{"compound": "PtSi2O6", "space_group": "I4/mmm", "method": "r²SCAN", "remark": "the magnetic order is undecided", "largest atom-resolved magnetic moment [Bohr magnetons]": 0.57, "net magnetization [T]": 0.00, "absolute value of the spin polarization at EF [%]": 0.00, "lowest energy among non-FM spin configurations, referenced to FM [meV per magnetic atom]": -2}
{"compound": "V2RuO5", "space_group": "No. 5", "method": "r²SCAN+U", "formation energy per atom [eV per atom]": -2.0}
{"compound": "Ca2RuO5", "space_group": "P21/c", "method": "HSE06", "remark": "the magnetic order is undecided", "total magnetic moment per atom [μB/atom]": 0.2}
{"compound": "MoCrGaTe4", "space_group": "No. 2", "method": "r²SCAN+rVV10", "D_calc [g cm⁻³]": 6.17, "E_compound − E_competing phases [meV per atom]": 115, "cohesive energy of the solid [eV per atom]": 3.53, "density of states at the Fermi energy [per eV per atom]": 0.24}
{"compound": "CaCo3C", "space_group": "Pm-3m", "method": "r²SCAN", "bulk modulus B0 [GPa]": 131}
{"compound": "Ga2Mg2PN5", "space_group": "No. 44", "method": "r²SCAN+rVV10", "calculated minimum direct band gap [eV]": 1.43}
{"compound": "PbCaSr2O", "space_group": "No. 123", "method": "r²SCAN+rVV10", "calculated band gap [eV]": 0.0}
{"compound": "CmPS3", "space_group": "No. 14", "method": "r²SCAN+rVV10", "largest atom-resolved magnetic moment [Bohr magnetons]": 6.67, "net magnetization [T]": 0.00, "lowest energy among non-FM spin configurations, referenced to FM [meV per magnetic atom]": -9}
{"compound": "calcium pyroantimonate (Ca2Sb2O7)", "space_group": "No. 74", "method": "HSE06", "calculated minimum direct band gap [eV]": 4.08}
{"compound": "VTiSr2N4", "space_group": "No. 129", "method": "r²SCAN", "shear modulus μ [GPa]": 50, "Young's modulus [GPa]": 132}
{"compound": "Mo2ZrO6", "space_group": "No. 162", "method": "r²SCAN", "remark": "the magnetic order is undecided", "largest atom-resolved magnetic moment [Bohr magnetons]": 0.84, "net magnetization [T]": 0.00, "absolute value of the spin polarization at EF [%]": 0.00}
{"compound": "W3O4Se2", "space_group": "No. 176", "method": "r²SCAN+rVV10", "total magnetic moment per atom [μB/atom]": 0.0}